low-density amorphous InGaZnO4 (4.75 g/cm³), O atom (bonded to 1 In and 2 Zn at 1.89 to 2.03 Å), defect-free, quenched sample 7; r²SCAN with semicore states (remark: such values missed their lab check; a learned potential made the glass); ¹⁷O quadrupolar coupling constant C_Q 5.51 MHz